DFT results

- alpha-quartz SiO$_2$, complex formed by a F interstitial defect and Al on the Si site ($\mathrm{F_{i}}$–$\mathrm{Al_{Si}}$), spin magnetic moments of 0 and 1 μB in charge states 0 and -1, respectively: DD-r2SCAN (remark: the same atoms are lower as another defect; a lower electronic state was found; one vibration describes it poorly; such values missed their lab check) Huang Rhys factor (charge 0, from the geometry of charge -1) 65, effective phonon energy (charge 0, along the 0/-1 configuration coordinate) 60 meV, Huang Rhys factor (charge -1, from the geometry of charge 0) 110, effective phonon energy (charge -1, along the 0/-1 configuration coordinate) 48 meV
- β-Si$_3$N$_4$, complex formed by a H interstitial defect and Al on the Si site ($\mathrm{H_{i}}$–$\mathrm{Al_{Si}}$), spin magnetic moments of 1 and 0 μB in charge states -1 and -2, respectively: DFT-HSE06 (remark: one charge is never the lowest (negative U); it has rearranged away from the named sites; the pair isn't bound at some charges; one vibration describes it poorly; such values missed their lab check) Huang Rhys factor (charge -1, from the geometry of charge -2) 37, effective phonon energy (charge -1, along the -1/-2 configuration coordinate) 52 meV, Huang Rhys factor (charge -2, from the geometry of charge -1) 17, effective phonon energy (charge -2, along the -1/-2 configuration coordinate) 102 meV, emission width at 0 K (electron capture at charge -1) 0.46 eV, emission width at 0 K (hole capture at charge -2) 0.61 eV
- baddeleyite-type HfO$_2$, Fe interstitial defect ($\mathrm{Fe_{i}}$), spin magnetic moments of 3 and 2 μB in charge states +1 and 0, respectively: DFT-r2SCAN (remark: one vibration describes it poorly; such values missed their lab check) Huang Rhys factor (charge +1, from the geometry of charge 0) 51, effective phonon energy (charge +1, along the +1/0 configuration coordinate) 13 meV, Huang Rhys factor (charge 0, from the geometry of charge +1) 49, effective phonon energy (charge 0, along the +1/0 configuration coordinate) 17 meV
- zinc oxide (ZnO), complex formed by a vacancy on the O sublattice and Ag on the Zn site (VO–AgZn), spin magnetic moments of 1 and 0 μB in charge states +2 and +1, respectively: DFT-HSE06 (remark: one vibration describes it poorly; from an extrapolated curve; such values missed their lab check) Huang Rhys factor (charge +2, from the geometry of charge +1) 59